Simulation summary

We ran r2SCAN ΔSCF on r2SCAN+rVV10 geometries on an N atom (bonded to 2 C and Hf, and to Hf of the surface; one of 2 alike) of intact adsorbed Hf(NEtMe)4 on clean m-HfO₂(-111) (adsorption density 0.76 nm⁻²) (remark: not checked against measurements) and found that its EB(N 1s) − EB(N 1s of N bonded to 2 C and one Hf in gaseous TEMAH) is -0.03 eV. We ran r2SCAN ΔSCF on r2SCAN+rVV10 geometries on an N atom (bonded to 2 C and Sn; one of 2 alike) of intact adsorbed Sn(NMe2)4 on p(2×2) asymmetric-dimer reconstruction of clean Ge(100) (adsorption density 0.78 nm⁻²) (remark: not checked against measurements; at best metastable, as a reacted form is lower; less sure, as electrons probably drifted into a level that the hole pulls down) and found that its XPS chemical shift of N 1s relative to nitrogen bonded to 2 C and Sn in gaseous tetrakis(dimethylamino)tin is -0.11 eV and its final-state (screening) part of the N 1s shift relative to N bonded to 2 C and Sn in gaseous Sn(NMe2)4 is -1.70 eV.